Computed values

SrRhPd2Ga4 (space group R-3m) was studied in r2SCAN, where its magnitude of C_Q(Pd) equals 14.8 MHz and its highest zero-field quadrupole resonance frequency of the Pd nuclei equals 4.44 MHz.
Within r2SCAN, AgCaF6K2 (space group P4/mmm) is found to have an Ag–F nearest-neighbor distance of 2.13 Å, a Ca–F nearest-neighbor distance of 2.20 Å and a K–F nearest-neighbor distance of 3.00 Å.